tetragonal CaBeGe (P4/nmm) by r2SCAN+rVV10 -> formation energy -0.46 eV per atom
tetragonal Ca2Y3As3 (I4/mmm) by DFT-r2SCAN -> formation energy -1.32 eV per atom
monoclinic Ga3AsO6 (Pm) by r2SCAN+D4 -> formation energy -1.86 eV per atom
orthorhombic RbSm2CuSe4 (Cmcm) by DFT-r2SCAN -> formation energy -1.76 eV per atom
cubic Na3VS4 (I-43m) by r2SCAN+rVV10 -> formation energy -1.21 eV per atom
hexagonal WMo3Se2S6 (P-6m2) by r2SCAN+D4 -> formation energy -0.89 eV per atom
trigonal Ag5AlO2 (P-3m1) by DFT-r2SCAN -> formation energy -1.07 eV per atom
monoclinic KTlO (C2/m) by vdW-DF3-opt2 -> formation energy -1.09 eV per atom